Calculated properties

compound; symmetry; case; theory; result; observed
SnSrO; P3m1, no. 156; -; r²SCAN; "D_calc 5.80 g/cm^3; formation energy ΔE_cp relative to the most competing phases 259 meV atom⁻¹; cohesive energy per atom 4.36 eV per atom; DOS at the Fermi level 0.21 per eV per atom"; -
ZrBaO2; P4mm, no. 99; -; r²SCAN; "D_calc 5.41 g/cm^3; formation energy ΔE_cp relative to the most competing phases 47 meV atom⁻¹; cohesive energy per atom 6.30 eV per atom; DOS at the Fermi level 0.19 per eV per atom"; -
silicon dioxide; C2, no. 5; -; r²SCAN+rVV10; "D_calc 1.96 g/cm^3; formation energy ΔE_cp relative to the most competing phases 34 meV atom⁻¹; cohesive energy per atom 6.53 eV per atom"; "SiO2 (amorphous, fused quartz fiber): density 2.2 g/cm³; SiO2 (phase not stated): cohesive energy 1864.9 kJ/mol (enthalpy of atomisation at 298 K)"
ZrZn3S5; Pnma, no. 62; -; r²SCAN+rVV10; "D_calc 4.08 g/cm^3; formation energy ΔE_cp relative to the most competing phases 22 meV atom⁻¹; cohesive energy per atom 4.16 eV per atom"; -
Fe3Mg2SbO9; P63/mcm, no. 193; -; r²SCAN+U; "D_calc 4.83 g/cm^3; formation energy ΔE_cp relative to the most competing phases 49 meV atom⁻¹"; -
NbSnF6; Cmce, no. 64; -; r²SCAN+rVV10; "D_calc 5.07 g/cm^3; formation energy ΔE_cp relative to the most competing phases -3 meV atom⁻¹; cohesive energy per atom 4.95 eV per atom"; -
BaGe2Te3; R-3c; -; r²SCAN+rVV10; "D_calc 5.34 g/cm^3; formation energy ΔE_cp relative to the most competing phases 161 meV atom⁻¹; cohesive energy per atom 3.58 eV per atom"; -
Li8Mn3Si4O15; Cmc21; -; r²SCAN+U; D_calc 2.99 g/cm^3; -
MnBi2; P-3m1; -; r²SCAN+rVV10; "D_calc 9.84 g/cm^3; formation energy ΔE_cp relative to the most competing phases 166 meV atom⁻¹; cohesive energy per atom 2.70 eV per atom; DOS at the Fermi level 0.54 per eV per atom"; -
Pb3PoS2; R-3m, no. 166; -; r²SCAN+rVV10; "D_calc 8.34 g/cm^3; cohesive energy per atom 3.45 eV per atom"; -
GaBa2K2Ge2; Cmcm, no. 63; -; r²SCAN; "D_calc 3.15 g/cm^3; formation energy ΔE_cp relative to the most competing phases 45 meV atom⁻¹; cohesive energy per atom 2.78 eV per atom; DOS at the Fermi level 0.52 per eV per atom"; -
Al2CoFe; Fm-3m, no. 225; non-spin-polarized; r²SCAN; "D_calc 6.17 g/cm^3; cohesive energy per atom 4.47 eV per atom; DOS at the Fermi level 0.536 per eV per atom"; -
SrNbN3; Immm; -; r²SCAN; "D_calc 4.27 g/cm^3; cohesive energy per atom 5.48 eV per atom"; -
TaCrN2; R3m, no. 160; -; r²SCAN; "D_calc 11.01 g/cm^3; cohesive energy per atom 6.32 eV per atom; DOS at the Fermi level 0.069 per eV per atom"; -
CrVOI2; P42/mmc; -; r²SCAN; "D_calc 4.99 g/cm^3; formation energy ΔE_cp relative to the most competing phases 190 meV atom⁻¹; cohesive energy per atom 3.85 eV per atom"; -
Al2Ti3O5; P21/m; -; r²SCAN+U; "D_calc 4.47 g/cm^3; formation energy ΔE_cp relative to the most competing phases 64 meV atom⁻¹"; -